Computed values

1. CrPSeS₃ in #12: r2SCAN+rVV10 calculated layer band gap 1.62 eV
2. potassium molybdenum sulfide KMo₆S₈ in #148, (112̄0) face, S-terminated, with MoS beneath: r²SCAN outer atoms move out from slab middle (S) 0.04 Å
3. ordered Mg₀.₅Hg₀.₂₅Zn₀.₂₅Se in #121, (102) face, Mg₂HgZnSe₄-terminated, with Mg₂HgZnSe₄ beneath, from the bulk band edges: r2SCAN+rVV10 ionization potential 6.19 eV
4. Ti-Pd-In-Bi compound Ti₂Pd₂InBi in #122, (001) face, terminated by half a plane of Pd, with Ti₂InBi beneath, from the bulk band edges: HSE06 electron affinity 3.70 eV
5. CuAlO(AsO₄) in #14, (102̄) face, O-terminated, with O beneath: r²SCAN moment within spheres of topmost atoms (Cu) 0.64 μB
6. KS₂O₃ in #9, v_S, under growth conditions most conducive to the defect, on the 4a site at (0.38, 0.14, 0.84): r2SCAN with HSE06 band edges (remark: further charges may be stable) formation energy with Fermi level at valence band top (charge 0) 0.52 eV, formation energy with Fermi level at valence band top (charge -1) 4.16 eV, formation energy with Fermi level at valence band top (charge -2) 7.95 eV
7. C8H7KO2S in P21/c, F on O's site, site 4e at 0.1 0.06 0.66, in equilibrium with the phases into which the crystal would decompose: r2SCAN+rVV10 with HSE06 band edges (remark: further charges may be stable) formation energy with Fermi level at valence band top (charge +1) 0.60 eV, formation energy with Fermi level at valence band top (charge 0) 2.04 eV
8. cesium gadolinium sulfide CsGdS₂ in #166, (101̄4) face, S-terminated, with CsGd beneath: r2SCAN+rVV10 calculated gap at face 2.34 eV
9. Li₂GeO₃ in #36, (110) face, LiO-terminated, with LiGeO beneath, from the bulk band edges: HSE06 ionization potential 7.59 eV
10. α-YSF in #129, (100) face, YSF-terminated, with YSF beneath, from the bulk band edges: r²SCAN electron affinity 4.04 eV
11. magnesium iridium oxide MgIr₂O₆ in #136, (110) face, terminated by 2 O, with O beneath: r²SCAN tensile surface stress averaged over directions 1.1 N/m
12. α-quartz SiO₂, interstitial phosphorus diffusion, 1- charge state: HSE06 (remark: this method missed its lab check) migration barrier (along [0 0 1]) 1.34 eV
13. ilmenite-type ZnGeO₃, Ge_Zn, at the defect's most favorable μ limit: r2SCAN with HSE06 band edges formation energy with Fermi level in mid gap -0.81 eV
14. tetragonal SiS₂, F_S, at the defect's most favorable μ limit: r2SCAN with HSE06 band edges formation energy with Fermi level in mid gap 1.65 eV
15. barium zinc fluoride Ba₂ZnF₆ in #139: r²SCAN volume 15.1 Å³/atom
16. La5Si3 in I4/mcm, neutral Si vacancy, site 8h at 0.39 0.89 0, Si-rich: r²SCAN formation energy 2.62 eV